{"formula": "Rb2AgTaS4", "sg": "Fddd", "case": "(010) surface, 6.8 Å film", "xc": "HSEsol", "E_vac − E_VBM [eV]": 5.41}
{"formula": "Be2Zn3Se5", "sg": "R3m", "case": "(11-20) surface, 7.7 Å film", "xc": "vdW-DF2", "E_vac − E_VBM [eV]": 6.11}